First-principles data

PBE predicts that tetrarooseveltite (BiAsO4) (-2% isotropic strain within the (001) plane) has a harmonic average of the effective mass of holes over crystal directions of 0.988 m₀, an E(ε) − E(0) of 7.945 meV per atom and an average in-plane stress (tensile positive) of -4.763 GPa.
LDA predicts that TiWAl6 (P4/mmm) has a computed band gap of 0.0 eV.
MACE-MPA-0 (machine-learned potential) predicts that CdBe4Au3 (R3) has a formation energy of 0.0 eV atom⁻¹.
r2SCAN gives PbCaZr2O6 (P4/mmm) a formation energy of -3.1 eV atom⁻¹.
PBE+D3(BJ) predicts that HfReS2Se2 (P3m1) has a DOS at the Fermi level of 0.595 states/eV per atom.
LDA predicts that a freestanding sheet of NbMoS4 (biaxial in-plane strain ε = +2%) has an electronic density of states near the Fermi level (within about 0.2 eV) of 0.441 states/eV per atom, an E(ε) − E(0) of 10.28 meV per atom and an average in-plane stress (tensile positive) of 2.967 N/m.
EAM (force field) gives PtCu2 (P-3m1) (remark: without LO-TO splitting) a top zone-centre optical mode of 245 cm⁻¹.
GW (G0W0@PBE) gives LiBeAs (P4/nmm) a computed band gap of 1.8 eV.
r2SCAN predicts that Ag2O (P-3m1) (keeping the Ag2F lattice) has a DOS at the Fermi level of 1.039 states/eV per atom and an average vF of 2.082 10⁵ m/s.
AM05 gives TaZrTi2N4 (C2/m) (remark: doubtful: it includes the strain energy of another functional's geometry) a formation energy of -1.6 eV atom⁻¹.
r2SCAN+D3(BJ) predicts that AlB3N4 (P-6m2) (under an applied pressure of 6 GPa) has a harmonic average of the effective mass of holes over crystal directions of 1.272 m₀.
MACE-MPA-0 (machine-learned potential) gives Zr5Bi3P (P63/mcm) a bulk modulus K of 105 GPa.